Within DFT-HSE06, the V_Mo–H_ad complex (V = vanadium) in free-standing ML 2H-MoSe2 (remark: the same atoms are lower as another defect; a hybrid suits the metal reservoir poorly; a lower bound, as the guest's own compounds aren't counted; not checked against measurements) is found to have a formation energy when neutral (Mo-rich, with V from bcc V and H from H2 gas) of 0.67 eV and a formation energy when neutral (Se-rich, with V from bcc V and H from H2 gas) of -1.64 eV.
Within DFT-HSE06, vanadium on W's site in free-standing monolayer 2H-WSe2 (remark: a hybrid suits the metal reservoir poorly; a lower bound, as the guest's own compounds aren't counted; not checked against measurements) is found to have a formation energy when neutral (W-rich, with V from bcc V) of -0.21 eV and a formation energy when neutral (Se-rich, with V from bcc V) of -2.15 eV.
V_W point defect in a suspended 2H-WS2 monolayer was studied in r²SCAN+rVV10 (remark: depends on the cell's size; not checked against measurements), where its formation energy when neutral (from bcc W) equals 6.78 eV, its formation energy when neutral (W-rich) equals 6.78 eV and its formation energy when neutral (S-rich) equals 4.23 eV.
Pd on Mo's site in free-standing monolayer 2H-MoS2 was studied in DFT-HSE06 (remark: a hybrid suits the metal reservoir poorly; not checked against measurements), where its formation energy when neutral (from fcc Pd and bcc Mo) equals 5.36 eV.
Within rev-vdW-DF2, the N adatom defect in free-standing monolayer h-BN (remark: not checked against measurements) is found to have a formation energy when neutral (from N2 gas) of 4.62 eV, a formation energy when neutral (B-rich) of 7.17 eV and a formation energy when neutral (N-rich) of 4.62 eV.
W substitutional at the Mo site of freestanding single-layer 2H-MoTe2 was studied in rev-vdW-DF2 (remark: a lower bound, as the guest's own compounds aren't counted; not checked against measurements), where its formation energy when neutral (Mo-rich, with W from bcc W) equals 0.58 eV and its formation energy when neutral (Te-rich, with W from bcc W) equals 0.05 eV.
substitutional vanadium at the Hf site in free-standing monolayer 1T-HfS2 was studied in rev-vdW-DF2 (remark: not checked against measurements), where its formation energy when neutral (from bcc V and hcp Hf) equals 2.90 eV.
C replacing one S atom in isolated 1L puckered SnS was studied in DFT-HSE06 (remark: a lower bound, as the guest's own compounds aren't counted; not checked against measurements), where its formation energy when neutral (Sn-rich, with C from graphite) equals 3.86 eV and its formation energy when neutral (S-rich, with C from graphite) equals 4.67 eV.